Simulation summary

We ran HISS+SOC on PbSn3Se2S2 (space group Cmmm) (remark: doubtful: the cell and its end members may not have kept one structure) and found that its ΔH_mix relative to PbSn3Se4 (Cmmm) and PbSn3S4 (Cmmm) is 16.84 meV atom⁻¹.